Simulation summary

Formula	Space group	Case	expt.	Method	Result
AlGaIn3P5	Imm2, no. 44	-	-	optB88-vdW	orientationally averaged effective hole mass (harmonic average) 0.185 m0
Lu2PtAg	P4/mmm	-	-	r2SCAN	electron-phonon resistivity at 300 K 16.8 μΩ cm
InTl3Fr2Cl6	Amm2, no. 38	-	-	optB88-vdW	me* 0.63 m0
InAlPAs	Pmc21	-	-	PET-OMat-S (machine-learned potential)	formation energy -0.37 eV atom⁻¹
TeSnO4	P213	-	-	r²SCAN+rVV10	V/N 16.2 Å^3/atom
LaZr3	Cmmm	-	-	MACE-MPA-0 (machine-learned potential)	K0 72 GPa
Cd3CaO4	Pm-3m, no. 221	-	-	TASK	computed smallest direct gap 2.233 eV
ZnLiPO4	I-4, no. 82	+0.5% uniaxial strain parallel to [100]	-	r²SCAN+D3(BJ)-ATM	average ε∞ 2.594; directionally averaged long-wavelength refractive index 1.611
CuAu-type InCuSe2	-	(001) in-plane biaxial strain of -1.5%	unstrained InCuSe2 (chalcopyrite, I-42d): thermal conductivity 0.086 W/(cm K), thermal conductivity 3.7 W/(m K) (300 K)	r2SCAN	κl,avg (300 K) 7.921 W/(m K); in-plane (⊥ c) lattice thermal conductivity at 300 K 8.248 W/(m K); lattice thermal conductivity κL along c at 300 K 7.267 W/(m K); average κL at 300 K (isotopically pure) 7.985 W/(m K)
Mo8Ta	I4/mmm, no. 139	P = 4.5 GPa	-	r2SCAN	V/N 15.6 Å^3/atom
Al2In4PAs5	P3m1, no. 156	-	-	revTPSS	V/N 26.1 Å^3/atom
PtIrLa	Imma, no. 74	-	-	r²SCAN+rVV10	formation energy -0.95 eV atom⁻¹